Calculated properties

formula & space group & system & theory & remark & result \\
\hline
FeNiB₂(100) slab & Pmn2₁, orthorhombic & 9.2 Å film & RPBE & doubtful & density of states within about 0.2 eV of the Fermi level 0.432 states/eV per atom \\
Mg3Au & P63/mmc & (0001) surface, 8.5 Å film & PBE & - & density of states within about 0.2 eV of the Fermi level 0.389 states/eV per atom \\
TbLaTe6 & Amm2 & sheet, 1 layer & r²SCAN & not the ground state; doubtful & density of states within about 0.2 eV of the Fermi level 0.267 states/eV per atom; spin polarisation near the Fermi level -22.35 % \\
VSnO₄ & Cmmm, orthorhombic & - & PBEsol & - & density of states within about 0.2 eV of the Fermi level 0.339 states/eV per atom; spin polarisation near the Fermi level 99.99 %; largest spin moment on one atom 0.796 μB \\
HfZr2TiN2 & Amm2 & (010) surface, 7.6 Å film & PBEsol & - & density of states within about 0.2 eV of the Fermi level 0.894 states/eV per atom \\
ordered Hf₀.₅Ti₀.₅N(110) slab & P4/mmm, tetragonal & 8.8 Å film & PBE & - & density of states within about 0.2 eV of the Fermi level 0.500 states/eV per atom \\
YTe3 & Cmcm & sheet, 2 layers & vdW-DF-cx & doubtful & density of states within about 0.2 eV of the Fermi level 0.249 states/eV per atom \\
Pd2Au3 & - & (100) film, about 8 Å thick ({211} on the underlying cubic axes), with Ag for the outermost Pd & PBE & - & density of states within about 0.2 eV of the Fermi level 0.371 states/eV per atom \\